formula	space group	case	functional	remark	result
cubic CoAl	Pm-3m	interstitial B diffusion, highest saddle point along the three-dimensional migration path, B adjacent to 4 Co and 2 Al	r²SCAN	run without spin, though r2SCAN would give the crystal moments	energy ħω of the lower of the two B modes transverse to the diffusion path (frozen lattice) 86 meV; ħω of B (stiffer of two modes perpendicular to the path, fixed host) 110 meV
RhSi	Pnma	B migration by the interstitial mechanism, at the highest saddle for diffusion in three dimensions, B next to 4 Rh and 3 Si, host Si displaced off the lattice sites	r²SCAN	-	energy ħω of the lower of the two B modes transverse to the diffusion path (frozen lattice) 52 meV; ħω of B (stiffer of two modes perpendicular to the path, fixed host) 66 meV
tetragonal WSi2	I4/mmm	interstitial B diffusion, at the highest-energy transition state for diffusion along [001], B coordinated by 4 Si and 2 W	r²SCAN	-	energy ħω of the lower of the two B modes transverse to the diffusion path (frozen lattice) 86 meV; ħω of B (stiffer of two modes perpendicular to the path, fixed host) 90 meV
cubic NiAl	Pm-3m	B interstitial, lowest-energy site, B coordinated by 2 Ni and 4 Al	r²SCAN	-	smallest ħω of the three localized B modes in a rigid host lattice 70 meV; B vibrational energy ħω (middle of three modes, frozen host lattice) 70 meV; highest vibrational mode energy ħω of B (host atoms fixed) 112 meV
Al	Fm-3m	interstitial B, most stable site, B next to 6 Al	r²SCAN	-	smallest ħω of the three localized B modes in a rigid host lattice 70 meV; B vibrational energy ħω (middle of three modes, frozen host lattice) 70 meV; highest vibrational mode energy ħω of B (host atoms fixed) 70 meV
cubic RhAl	Pm-3m	interstitial B diffusion, highest saddle point along the three-dimensional migration path, B adjacent to 2 Al and 4 Rh	r²SCAN	-	energy ħω of the lower of the two B modes transverse to the diffusion path (frozen lattice) 78 meV; ħω of B (stiffer of two modes perpendicular to the path, fixed host) 99 meV
cubic Pt	Fm-3m	interstitial B diffusion, highest-energy TS for 3D migration, B neighbors: 4 Pt	r²SCAN	run without spin, though r2SCAN would give the crystal moments	energy ħω of the lower of the two B modes transverse to the diffusion path (frozen lattice) 95 meV; ħω of B (stiffer of two modes perpendicular to the path, fixed host) 95 meV
cubic Co	Fm-3m	interstitial B diffusion, ferromagnetic, highest transition state on the 3D diffusion path, B with 6 Co neighbors	RPBE	-	energy ħω of the lower of the two B modes transverse to the diffusion path (frozen lattice) 54 meV; ħω of B (stiffer of two modes perpendicular to the path, fixed host) 113 meV
orthorhombic TiSi	Pnma	B interstitial, lowest-energy site, B coordinated by 2 Si and 4 Ti	r²SCAN	-	smallest ħω of the three localized B modes in a rigid host lattice 52 meV; B vibrational energy ħω (middle of three modes, frozen host lattice) 88 meV; highest vibrational mode energy ħω of B (host atoms fixed) 89 meV
orthorhombic TiSi2	Fddd	boron trapped by the silicon vacancy, boron with 3 Si and 3 Ti in its coordination shell	r²SCAN	-	smallest ħω of the three localized B modes in a rigid host lattice 41 meV; B vibrational energy ħω (middle of three modes, frozen host lattice) 57 meV; highest vibrational mode energy ħω of B (host atoms fixed) 78 meV
hexagonal TaN	P-6m2	boron trapped by the nitrogen vacancy, B at a site neighboring 6 Ta	r²SCAN	-	smallest ħω of the three localized B modes in a rigid host lattice 85 meV; B vibrational energy ħω (middle of three modes, frozen host lattice) 85 meV; highest vibrational mode energy ħω of B (host atoms fixed) 97 meV